We ran r2SCAN+rVV10 on triclinic OsBrCl4 (P-1) and found that its electron mass (at 16° from [10−1]) is 11 m_e, its electron mass (at 18° from the normal to the ac plane) is 25 m_e and its electron mass (at 22° from [1−10]) is 32 m_e.
We ran r2SCAN+rVV10 on monoclinic K2Bi2SnS6 (C2/m) and found that its electron mass (at 2° from a) is 0.58 m_e, its electron mass (along b) is 0.62 m_e and its electron mass (at 2° from the normal to the ab plane) is 3.3 m_e.